Computed values

## P21/c phase of Hf$_{0.5}$Zr$_{0.5}$O$_{2}$, in-plane lattice fixed to the polar phase's (011) plane at 0% biaxial strain, most stable orientation of this phase, one Hf$_{16}$Zr$_{16}$O$_{64}$ special quasirandom structure
PBEsol results
remark: not checked against measurements
average clamped static dielectric constant: 24.7
static permittivity normal to the film (at fixed strain, with its long axis at about 45° to the film's normal, its twofold axis in the film's plane and the normal within its acute angle): 20.8
ε$_{∞}$ (mean): 5.14
minimum principal value of the static relative permittivity tensor at fixed strain: 17.6
ε$_{2}$^S (static, ε$_{1}$^S ≤ ε$_{2}$^S ≤ ε$_{3}$^S, principal values): 26.2
maximum principal static dielectric constant, strain-clamped: 30.4

## polar orthorhombic (Pca21) HfO2 with Si on 6.25% of the cation sites, with the dopants filling adjacent cation planes in turn, normal to the polar phase's c axis, stress-free, Hf30Si2O64 cell
PBEsol results
average clamped static dielectric constant: 23.0
low-frequency dielectric constant along [100], the long axis, at constant strain: 19.1
clamped static relative permittivity along b: 24.9
ε$_{33}$^S (static, polar axis c): 25.0

## Mg-doped polar orthorhombic ZrO$_{2}$ (Pca2₁) with Mg on 3.12% of cation sites and charge-compensating vacancies on 1.56% of O sites, (111)-oriented film at -3% biaxial strain, single Zr$_{31}$MgO$_{63}$ special quasirandom structure
LDA results
remark: not checked against measurements
average clamped static dielectric constant: 24.3
static dielectric constant normal to the film at fixed strain: 25.8
ε$_{∞}$ (mean): 5.42
low-frequency dielectric constant along [100], the long axis, at constant strain: 19.7
clamped static relative permittivity along b: 24.1
ε$_{33}$^S (static, polar axis c): 29.2

## tetragonal polymorph of HfO$_{2}$ (P42/nmc) with titanium replacing 6.25% of the host cations, in-plane lattice fixed to the polar phase's (111) plane at -2% biaxial strain, most stable orientation of this phase, one Hf$_{30}$Ti$_{2}$O$_{64}$ special quasirandom structure
LDA results
remark: the same calculation in r2SCAN+rVV10 missed its lab check; the tetragonal cell is distorted, and is tetragonal only on average
average clamped static dielectric constant: 23.9
static ε^S$_{33}$ in the film frame, fourfold axis at ~55° to the film normal: 17.7
minimum principal value of the static relative permittivity tensor at fixed strain: 16.4
ε$_{2}$^S (static, ε$_{1}$^S ≤ ε$_{2}$^S ≤ ε$_{3}$^S, principal values): 20.3
maximum principal static dielectric constant, strain-clamped: 35.1